DFT results

compound	symmetry	system	theory	remark	result
HfPb₂Si₃N₈	C2	-	DFT (PBEsol)	-	average nearest-neighbor distance around Pb (CN = 4) 2.164 Å; average nearest-neighbor distance around Hf (CN = 4) 2.033 Å
PbTi₃O₈	Cmmm	neutral vacancy on the O sublattice (V_O) (next to 1 O, 1 Pb and 2 Ti), 24-atom simulation cell	DFT (PBEsol)	-	theoretical max. energy gap near EF 1.530 eV; theoretical energy of the lowest unoccupied state relative to the highest occupied state 1.530 eV
YCu(110) surface	Pm3̄m	t_film = 12.1 Å	DFT (PBEsol)	-	work function 3.30 eV
Mo₂SSe₃	P3m1	neutral vacancy on the Mo sublattice (V_Mo) (next to 6 Se), 24-atom supercell at -1% equibiaxial strain parallel to (0001), pure elements as reservoirs	SCAN	doubtful: it includes the strain energy of another functional's geometry	defect formation energy 5.27 eV
TiTaAl₄(010) surface	Amm2	t_film = 5.8 Å	DFT (PBEsol)	-	average nearest-neighbor distance ⟨dNN⟩ 2.737 Å; film thickness t from the outermost nuclear positions 4.109 Å; closest atom–atom distance 2.673 Å
WMoS4	Cm	sheet, 2 layers	DFT (PBE)	-	harmonic average of the effective mass of holes over crystal directions 0.973 m_0
TiVO₄	Pc	-	LDA+U	-	net magnetization 0.17 μB per atom
Na₄TlCl₄Br	R3̄m	-	DFT (PBEsol)	-	lowest Γ-point phonon frequency excluding acoustic modes (imaginary reported as negative) 32.76 cm-1; mean clamped-ion dielectric constant 3.064; zero-frequency electronic refractive index (directional average) 1.750; refractive index difference ne − no -0.017
CoNiGeSi	Pmn21	-	DFT (PBEsol)	-	lattice parameter a 3.209 Å; b-axis lattice constant 5.267 Å; lattice parameter c 5.783 Å; mass per unit volume 7.419 g/cm³; average nearest-neighbor distance ⟨dNN⟩ 2.283 Å; closest atom–atom distance 2.263 Å
Mg₂ZnSSe₂	I4̄m2	As-for-Zn substitution (As_Zn), 11.1% As-doped	DFT (r2SCAN)	-	M_tot per cell 1 μB; highest spin magnetic moment among all atomic sites 0.326 μB
MgSn3O4	Cm	sheet, 1 layer	PBE+D3(BJ)	doubtful	electron affinity (EA) 3.01 eV
SnSi₂Ge₃	P3m1	neutral antisite Sn on the Ge sublattice (Sn_Ge) (site 2 of 6), 48 atoms per supercell, pure elements as reference	DFT (r2SCAN)	-	defect formation energy 0.22 eV
Ga₂In₃As₅	Cm	neutral vacancy on the Ga sublattice (V_Ga) (site 1 of 2), 40 atoms per supercell, pure elements as reference	DFT (PBEsol)	doubtful	defect formation energy 2.96 eV
MgCoGeO4	Imma	Na substituting for Mg, 1 in 4	DFT (PBEsol)	doubtful	M_tot per cell 0.000 μB; highest spin magnetic moment among all atomic sites 2.419 μB
antifluorite Li₂Te	Fm3̄m	As-for-Te substitution (As_Te), 12.5% As-doped	HSEsol	doubtful	M_tot per cell 0.253 μB; highest spin magnetic moment among all atomic sites 0.093 μB
Ru	Fm-3m	(111) surface, 11.0 Å film	EAM (force field)	-	specific surface energy 2.67 J/m^2